DFT results

Compound; Space group; Method; Remark; Formation energy [eV per atom]
Cu2Al2Se3Te; C2; r²SCAN+rVV10; doubtful: it includes the strain energy of another functional's geometry; -0.63
HfZr5Al2N2; Amm2; AM05; doubtful: it includes the strain energy of another functional's geometry; -1.03
Ta6FeAl2; P-62m; MS-B86bl; -; -0.13
Mg2GeO4; Cmc2_1; r2SCAN; -; -2.51